Computed values

With PBEsol+D3(BJ), we obtain for the (100) surface of SnSiO4 (space group Pmn21) (4.4 Å film) a CBM depth below vacuum of 6.81 eV. Calculations on the (110) surface of Na3Cl2Br (space group I4/mmm) (5.7 Å film) with r2SCAN yield a CBM depth below vacuum of 1.36 eV. Calculations on the (100) surface of GaAl4P5 (space group Imm2) (7.8 Å film) with PBEsol+D3(BJ) yield a CBM depth below vacuum of 4.32 eV. With LAK, we obtain for a sheet of W2MoS5Se (space group Cm) (2 layers) (remark: doubtful) a CBM depth below vacuum of 4.25 eV.